- InGaZnO4 (IGZO) (space group P2/m, no. 10), Al_Zn–Li_Zn center, Ga and Zn ordered in rows, charge +1, spin 1/2, about C1 symmetry, nucleus: Ga with 4 O at 1.84 to 1.89 Å, 2.63 Å from the atom with the most spin: HSE06 hybrid DFT (remark: the isotropic part lacks core polarization) Fermi contact term for ⁶⁹Ga -42.0 MHz, ⁶⁹Ga anisotropic hyperfine parameter b (A∥ = a + 2b) -0.65 MHz
- ordered Hf0.5Zr0.5O2 (space group Pc, no. 7), F_O–Ta_Hf center, polar orthorhombic phase, Hf and Zr in alternate (001) planes, charge -1, spin 1/2, on the O site with 2 Hf and 2 Zr at a mean 2.19 Å, about C1 symmetry, nucleus: Hf with 7 O at 2.09 to 2.29 Å, 3.32 Å from the atom with the most spin: r2SCAN on HSE06 geometries (remark: this charge is never the stable one) spin density integrated over the atom's Voronoi cell 0.037 electrons
- diffusion of the N vacancy in bulk rock-salt ZrN: r2SCAN meta-GGA (remark: not checked against measurements) E_m 3.51 eV
- Ta (space group P42/mnm), He trapped at a vacancy, the lowest of the inequivalent Ta sites, He next to 2 Ta, including the vacancy's formation, He taken from He gas: PBEsol on rescaled r2SCAN geometries (remark: not checked against measurements) dissolution energy neglecting zero-point vibrations 4.66 eV, ZPE-corrected solution energy (ZPE from r2SCAN) 4.73 eV
- MgO (bulk) (space group Fm-3m), etch reaction MgO(s) + 2 HCl(g) + NMe3(g) → MgCl2(NMe3)(g) + H2O(g): rev-vdW-DF2//r2SCAN+rVV10 (remark: only r2SCAN+rVV10 has a lab check's verdict) net reaction energy per atom removed 0.02 eV
- bare Cu(100), ordered monolayer of the thiol C6HF5S (R-SH → RS* + ½ H2, R = pentafluorophenyl): BEEF-vdW on rev-vdW-DF2 geometries (remark: not checked against measurements; without the metal adatoms that real thiolates bind; a small difference, which magnifies errors) ΔE per added molecule (2.63 → 3.16 molecules/nm², ΔE < 0 favorable) -1.9 eV, ΔE per added molecule (3.16 → 3.94 molecules/nm², ΔE < 0 favorable) -1.9 eV
- C interstitial near the 4H-SiC(11-20)/nitrided SiO2 interface, 2.3 Å into the 4H-SiC from interface 2, bonded to 1 C + 1 N + 1 Si at charge +2, bonded to 4 Si at charge -1: r2SCAN meta-GGA (remark: one site in one model; the defect moves or rebonds away from this site; the same calculation in HSE06 missed its lab check) (+1/0) charge transition level above the VBM of 4H-SiC 0.80 eV
- monoclinic hafnia (space group P21/c, no. 14), Ti_Hf–O_i center, charge -1, spin 1/2, about C1 symmetry, nucleus: Hf with 8 O at 2.05 to 2.33 Å, 2.12 Å from the atom with the most spin: DD-PBE0 on HSE06 geometries (remark: this charge is never the stable one; the isotropic part lacks core polarization) ¹⁷⁷Hf Fermi contact hyperfine interaction -25.6 MHz, ¹⁷⁷Hf anisotropic hyperfine parameter b (A∥ = a + 2b) -0.59 MHz
- face-centered cubic elemental silver, Mg_Ag–V_Ag center, in the most stable geometry along its diffusion pathway: GGA-PBEsol (remark: this method missed its lab check) Ω_rel -4.4 Å^3
- amorphous multicomponent oxide with In, Ga and Zn cations in a mole ratio of 2:3:1, Ga atom (neighbours O at 1.87, 1.87 and 1.99 Å; nearest metal Ga at 2.82 Å; 1.98 Å from the defect) with the most spin in its sphere at an O vacancy holding one H (charge 0; as H on metal; the missing O was bonded to 2 In and 2 Ga; nearest metals Ga at 2.0 Å, Ga at 2.0 Å, In at 2.5 Å, In at 2.5 Å and In at 3.5 Å): r2SCAN meta-GGA (remark: a learned potential made the glass; this form is never the stable one in HSE06) integrated s spin density within the atom's PAW sphere 0.161 electrons, n_p↑ − n_p↓ within the atomic PAW sphere 0.128 electrons, n_d↑ − n_d↓ in the atom's PAW sphere 0.000 electrons
- the aqueous cleavage of the Si-H bond of Si(SiH3)3-H (a cluster model of silicon) by water, no further explicit waters, etchant at 1 mol/L, direct path with no adduct: ωB97M-V/C-PCM//B3LYP-D4 (remark: this method missed its lab check) ΔG‡(25 °C, largest rise from reactants or any earlier minimum) 188.3 kJ mol⁻¹, log10 of the Eyring rate constant per bond (s⁻¹) in pure water at 25 °C -20.2
- amorphous multicomponent oxide with In, Ga and Zn cations in a mole ratio of 10:1:1, O atom (bonded to 4 In; 3.74 Å from the defect) at an O vacancy holding one H (charge +1; as H on metal; the missing O was bonded to 1 In, 1 Ga and 1 Zn; nearest metals Ga at 1.8 Å, Zn at 2.0 Å, In at 2.2 Å, In at 3.3 Å and In at 3.7 Å): HSE06 on r2SCAN geometries (remark: such values missed their lab check; a learned potential made the glass; the structure isn't a minimum in HSE06) NQCC C_Q for ¹⁷O 2.80 MHz